PaFe4P12 in Im-3
functional: r2SCAN meta-GGA
formation energy: -0.56 eV per atom